rhombohedral YAlO3 (yttrium monoaluminate) in No. 155, under 2 GPa / PBEsol / unit-cell edge length a 5.321 Å / cell parameter along the c axis 13.69 Å / D_calc 4.865 g/cm^3 / mean nearest-neighbour distance 1.999 Å / shortest Y nearest-neighbour distance 2.126 Å / maximum first-shell Y–neighbour separation r_max 2.374 Å [observed: YAlO3 (perovskite, Pnma) at ambient pressure: density 5.35 g/cm³ (from unit-cell volume)]